Simulation summary

Compound & Symmetry & Case & Functional & Calculated Eg [eV] & lab value \\
\hline
Cs2TiO3 & Cmcm & - & HSEsol & 5.16 & - \\
CaTi2N2Cl4 & C2/m & - & DFT-HSE06 & 3.12 & - \\
Lu2MgSe4 & Cmmm & - & DFT-HSE06 & 1.01 & - \\
Cu2PdO2 & Cmmm & - & DFT-HSE06 & 1.44 & - \\
LuYF6 & P-6m2 & - & DFT-r2SCAN & 8.30 & - \\
BaCuInP2 & I-4m2 & - & DFT-HSE06 & 0.73 & - \\
N2IO6Br & P1 & - & DFT-HSE06 & 2.85 & - \\
BaNiO3 & Pnma & without spin polarization & DFT-PBE & 1.16 & - \\
KCuO & I41/amd & - & DFT-HSE06 & 2.50 & - \\
LiMnFe4O8 & C2/m & - & r²SCAN+U & 1.33 & - \\
RuSb2Te & P-1 & - & r²SCAN+rVV10 & 0.29 & RuSb2Te (skutterudite, Im-3): band gap 1.2 eV \\
spinel CdIn2Se4 & Fd-3m & - & GW (G₀W₀@r²SCAN) & 1.26 & CdIn2Se4 (α, P-42m): band gap 1.55 eV (indirect, photoconductivity) \\